First-principles data

Compound; Space group; Functional; mh* along a [mₑ]; Hole effective mass along c [mₑ]; b-axis hole mass mh,b [mₑ]
CsSr4(BO3)3; Ama2; DFT-r2SCAN; 5.0; 9.9; 27